## gaseous SiCl(NH2)2, name: diamidochlorosilicon
binary-encounter-Bethe (BEB) theory on G0W0 levels//ωB97X-D3(BJ) results
remark: not checked against measurements
electron-impact TICS at 10 eV: 0.252 Å²
electron-impact TICS at 12 eV: 0.790 Å²
electron-impact TICS at 15 eV: 2.35 Å²
electron-impact TICS at 20 eV: 5.10 Å²
electron-impact TICS at 30 eV: 8.91 Å²
electron-impact TICS at 50 eV: 11.9 Å²

## gaseous B(OEt)2, name: diethoxoboron
binary-encounter-Bethe (BEB) theory on G0W0 levels//ωB97X-D3(BJ) results
remark: not checked against measurements
electron-impact TICS at 10 eV: 0.207 Å²
electron-impact TICS at 12 eV: 0.483 Å²
electron-impact TICS at 15 eV: 1.78 Å²
electron-impact TICS at 20 eV: 5.22 Å²
electron-impact TICS at 30 eV: 10.6 Å²
electron-impact TICS at 50 eV: 15.4 Å²